Within the study of adsorption in HSE06+D4 (starting from r2SCAN's structures), a (131)-oriented surface of Li$_3$Al$_2$VO$_6$ (C2/m, No. 12) is found to have a CO adsorption energy (HSE06+D4) of -0.73 eV, a H$_2$O adsorption energy (HSE06+D4) of -0.79 eV and a CO adsorption energy minus H$_2$O adsorption energy using HSE06 with Grimme's D4 dispersion correction of 0.07 eV.
The (0001) surface of K3Cu3As2 (R-3m) was studied in the study of adsorption in HSE06+D4 (starting from r2SCAN's structures), where its CO adsorption energy (HSE06+D4) equals -0.28 eV.
The (112) surface of MgZnS2 (P-4m2) was studied in the study of adsorption in HSE06+D4 (starting from r2SCAN's structures), where its CO adsorption energy (HSE06+D4) equals -0.57 eV.
Within the study of adsorption in HSE06+D4 (starting from r2SCAN's structures), the (100) surface of Ag2GeS3 (Cmc21) is found to have a CO adsorption energy (HSE06+D4) of -0.26 eV.
Within the study of adsorption in HSE06+D4 (starting from r2SCAN's structures), a (010)-oriented surface of β-molybdenum monoboride (Cmcm, No. 63) is found to have a CO adsorption energy (HSE06+D4) of -1.894 eV.
The (011) surface of CsSb (P212121) was studied in the study of adsorption in HSE06+D4 (starting from r2SCAN+rVV10's structures), where its CO adsorption energy (HSE06+D4) equals -0.32 eV.
A (0001)-oriented surface of Sn$_3$Se$_4$ (R$\bar{3}$m, No. 166) was studied in the study of adsorption in HSE06+D4 (starting from r2SCAN's structures), where its CO adsorption energy (HSE06+D4) equals -0.10 eV.
A (11$\bar{1}$)-oriented surface of CsTaI$_6$ (C2/c, No. 15) was studied in the study of adsorption in HSE06+D4 (starting from r2SCAN+rVV10's structures), where its CO adsorption energy (HSE06+D4) equals -0.26 eV.
A (10$\bar{1}$0)-oriented surface of Hf$_3$Nb$_2$Ga$_3$ (P6$_3$/mcm, No. 193) was studied in the study of adsorption in HSE06+D4 (starting from r2SCAN's structures), where its CO adsorption energy (HSE06+D4) equals -3.28 eV.
Within the study of adsorption in HSE06+D4 (starting from r2SCAN's structures), a (001)-oriented surface of Sn$_5$Se$_7$ (C2/m, No. 12) (remark: on one of two sides that nearly tie) is found to have a CO adsorption energy (HSE06+D4) of -0.32 eV.
Within the study of adsorption in HSE06+D4 (starting from r2SCAN+rVV10's structures), a (001)-oriented surface of nickel thiocyanate (C2/m, No. 12) is found to have a CO adsorption energy (HSE06+D4) of -0.12 eV.
Within the study of adsorption in HSE06+D4 (starting from r2SCAN's structures), a (001)-oriented surface of Ca$_2$TiPt$_7$As$_3$ (I$\bar{4}$m2, No. 119) is found to have a CO adsorption energy (HSE06+D4) of -1.93 eV.
A (010)-oriented surface of SrAg$_2$GeS$_4$ (I222, No. 23) was studied in the study of adsorption in HSE06+D4 (starting from r2SCAN's structures), where its CO adsorption energy (HSE06+D4) equals -0.39 eV.
Within the study of adsorption in HSE06+D4 (starting from r2SCAN+rVV10's structures), the (100) surface of In4(P2S6)3 (P21/c) is found to have a CO adsorption energy (HSE06+D4) of -0.11 eV.
The (10-2) surface of Cs2SeS (P21/c) was studied in the study of adsorption in HSE06+D4 (starting from r2SCAN+rVV10's structures), where its CO adsorption energy (HSE06+D4) equals -0.24 eV.
A (10$\bar{1}$0)-oriented surface of delta3-molybdenum mononitride was studied in the study of adsorption in HSE06+D4 (starting from r2SCAN's structures) (remark: on one of two sides that nearly tie), where its CO adsorption energy (HSE06+D4) equals -1.57 eV.
Within the study of adsorption in HSE06+D4 (starting from r2SCAN+rVV10's structures), a (101)-oriented surface of paraelectric antimony sulfoiodide (Pnma, No. 62) is found to have a CO adsorption energy (HSE06+D4) of -0.21 eV.
A (0001)-oriented surface of GeSiTe$_3$ (P$\bar{3}$1m, No. 162) was studied in the study of adsorption in HSE06+D4 (starting from r2SCAN+rVV10's structures), where its CO adsorption energy (HSE06+D4) equals -0.14 eV.
Within the study of adsorption in HSE06+D4 (starting from r2SCAN+rVV10's structures), a (100)-oriented surface of NaSb (P2$_1$/c, No. 14) is found to have a CO adsorption energy (HSE06+D4) of -0.27 eV.
A (210)-oriented surface of BaAg$_2$Te$_2$ (Pnma, No. 62) was studied in the study of adsorption in HSE06+D4 (starting from r2SCAN's structures), where its CO adsorption energy (HSE06+D4) equals -0.43 eV.
A (11$\bar{2}$0)-oriented surface of CuPt-ordered InGaP$_2$ was studied in the study of adsorption in HSE06+D4 (starting from r2SCAN's structures), where its CO adsorption energy (HSE06+D4) equals -0.42 eV.
Within the study of adsorption in HSE06+D4 (starting from r2SCAN's structures), the (001) surface of HfPt2Cu (Pmmn) is found to have a CO adsorption energy (HSE06+D4) of -1.02 eV.
Within the study of adsorption in HSE06+D4 (starting from r2SCAN's structures), a (001)-oriented surface of NaIr$_2$Si$_2$ (I4/mmm, No. 139) is found to have a CO adsorption energy (HSE06+D4) of -0.37 eV.
Within the study of adsorption in HSE06+D4 (starting from r2SCAN+rVV10's structures), the (110) surface of HgRb<sub>2</sub>SnTe<sub>4</sub> (I-42m) is found to have a CO adsorption energy (HSE06+D4) of -0.32 eV.